1. tetragonal CoPt₂Cu (P4/mmm): r2SCAN meta-GGA magnetization M 0.7 Bohr magnetons per atom